PBEsol predicts that Bi₂In₃P in P3m1, No. 156 has a shear modulus (Hill average) of 15.86 GPa, a Young's modulus (Hill average) of 42.20 GPa, an elastic constant C11 of 63.94 GPa, an elastic constant C12 of 31.65 GPa, an elastic constant C13 of 27.11 GPa and an elastic constant C33 of 74.07 GPa.